1. Lu-substituted Al0.83Sc0.17N in the zinc blende structure, with a Lu cation site fraction of 16.7%, fully relaxed, single Al32Sc8Lu8N48 SQS: DFT (PBEsol) (remark: not checked against measurements) energy relative to the wurtzite phase 99.5 meV per formula unit
2. Sc-substituted GaN in the zinc blende structure, with a Sc cation site fraction of 33.3%, fully relaxed, single Ga32Sc16N48 SQS: r²SCAN+rVV10 (remark: not checked against measurements) energy relative to the wurtzite phase 69.5 meV per formula unit
3. hexagonal AlN (layered, basal planes fixed flat) with 18.8% Zn cation-site occupancy and a compensating N-site vacancy fraction of 6.25%, fully relaxed, single Al39Zn9N45 SQS: DFT (PBEsol) (remark: not checked against measurements) energy relative to the wurtzite phase 145.9 meV per formula unit
4. B1-phase AlN with In occupying 16.7% of cation sites, fully relaxed, single Al40In8N48 SQS: DFT-LDA (remark: the same calculation in r2SCAN+rVV10 missed its lab check) energy relative to the wurtzite phase 385.2 meV per formula unit
5. rock-salt GaN co-doped with 25 at.% Zn and 12.5 at.% Nb (cation basis), fully relaxed, single Ga30Zn12Nb6N48 SQS: HSE06 on r²SCAN+rVV10 geometries (remark: the same calculation in r2SCAN+rVV10 missed its lab check) energy relative to the wurtzite phase 636.8 meV per formula unit
6. Er-doped layered hexagonal GaN (8.33% of cation sites, layers held flat), fully relaxed, single Ga44Er4N48 SQS: r²SCAN+rVV10 (remark: not checked against measurements) energy relative to the wurtzite phase 417.0 meV per formula unit
7. layered hexagonal (held flat) AlN with Ca on 12.5% of the cation sites and Si on 12.5% of the cation sites, stress-free, one quasi-random Al36Ca6Si6N48 cell: r2SCAN meta-GGA (remark: not checked against measurements) energy relative to the wurtzite phase 284.1 meV per formula unit
8. B1-phase ZnO with Mg occupying 66.7% of cation sites, fully relaxed, single Mg32Zn16O48 SQS: HSE06 on r²SCAN+rVV10 geometries (remark: the same calculation in r2SCAN+rVV10 missed its lab check) energy relative to the wurtzite phase -35.9 meV per formula unit
9. cubic (B1) Al0.67Sc0.33N with 18.8% Be on the cation sublattice and 6.25% compensating vacancies on the N sublattice, fully relaxed, single Al23Sc16Be9N45 SQS: DFT-LDA (remark: the same calculation in r2SCAN+rVV10 missed its lab check) energy relative to the wurtzite phase 0.2 meV per formula unit
10. cubic (B1) GaN with 12.5% Be on the cation sublattice and 4.17% compensating vacancies on the N sublattice, fully relaxed, single Ga42Be6N46 SQS: HSE06 on r²SCAN+rVV10 geometries (remark: the same calculation in r2SCAN+rVV10 missed its lab check) energy relative to the wurtzite phase 849.3 meV per formula unit
11. B3-type GaN with cation-site occupancies of 4.17% Zn and 4.17% Ti, fully relaxed, single Ga44Zn2Ti2N48 SQS: r2SCAN meta-GGA (remark: not checked against measurements) energy relative to the wurtzite phase 22.2 meV per formula unit
12. B-substituted AlN in the zinc blende structure, with a B cation site fraction of 25%, fully relaxed, single Al36B12N48 SQS: HSE06 on r²SCAN+rVV10 geometries (remark: not checked against measurements) energy relative to the wurtzite phase 20.2 meV per formula unit
13. Y-doped layered hexagonal Ga0.75Sc0.25N (2.08% of cation sites, layers held flat), fully relaxed, single Ga35Sc12YN48 SQS: HSE06 on r²SCAN+rVV10 geometries (remark: not checked against measurements) energy relative to the wurtzite phase 265.7 meV per formula unit
14. rocksalt AlN co-doped with 2.08% Mg on the cation sublattice and 2.08% O on the anion sublattice, fully relaxed, single Al47MgN47O SQS: DFT (PBEsol) (remark: the same calculation in r2SCAN+rVV10 missed its lab check) energy relative to the wurtzite phase 199.3 meV per formula unit
15. B3-type AlN with cation-site occupancies of 33.3% Ca and 16.7% Ta, fully relaxed, single Al24Ca16Ta8N48 SQS: DFT-LDA (remark: not checked against measurements) energy relative to the wurtzite phase 76.0 meV per formula unit
16. vacancy-compensated Ge-doped rocksalt Al0.67Sc0.33N (Ge on 12.5% and vacancies on 4.17% of all cation sites), fully relaxed, single Al24Sc16Ge6N48 SQS: DFT (PBEsol) (remark: the same calculation in r2SCAN+rVV10 missed its lab check) energy relative to the wurtzite phase 60.7 meV per formula unit
17. B1-phase ZnO with Be occupying 16.7% of cation sites, fully relaxed, single Zn40Be8O48 SQS: r²SCAN+rVV10 (remark: this method missed its lab check) energy relative to the wurtzite phase 264.2 meV per formula unit
18. Be-doped layered hexagonal ZnO (33.3% of cation sites, layers held flat), fully relaxed, single Zn32Be16O48 SQS: r²SCAN+rVV10 (remark: not checked against measurements) energy relative to the wurtzite phase 208.8 meV per formula unit
19. Lu-substituted AlN in the zinc blende structure, with a Lu cation site fraction of 50%, fully relaxed, single Al24Lu24N48 SQS: DFT-LDA (remark: not checked against measurements) energy relative to the wurtzite phase 142.0 meV per formula unit
20. rocksalt Al0.75Sc0.25N co-doped with 2.08% Mg on the cation sublattice and 2.08% O on the anion sublattice, fully relaxed, single Al35Sc12MgN47O SQS: DFT (PBEsol) (remark: the same calculation in r2SCAN+rVV10 missed its lab check) energy relative to the wurtzite phase 67.9 meV per formula unit
21. B1-phase Al0.75Sc0.25N with Ga occupying 33.3% of cation sites, fully relaxed, single Al20Ga16Sc12N48 SQS: DFT (PBEsol) (remark: the same calculation in r2SCAN+rVV10 missed its lab check) energy relative to the wurtzite phase 254.9 meV per formula unit
22. La-doped layered hexagonal AlN (25% of cation sites, layers held flat), fully relaxed, single Al36La12N48 SQS: HSE06 on r²SCAN+rVV10 geometries (remark: not checked against measurements) energy relative to the wurtzite phase 315.9 meV per formula unit
23. Gd-substituted Ga0.75Sc0.25N in the zinc blende structure, with a Gd cation site fraction of 12.5%, fully relaxed, single Ga30Sc12Gd6N48 SQS: HSE06 on r²SCAN+rVV10 geometries (remark: not checked against measurements) energy relative to the wurtzite phase 76.2 meV per formula unit
24. Y-doped layered hexagonal GaN (33.3% of cation sites, layers held flat), fully relaxed, single Ga32Y16N48 SQS: DFT (PBEsol) (remark: not checked against measurements) energy relative to the wurtzite phase 225.7 meV per formula unit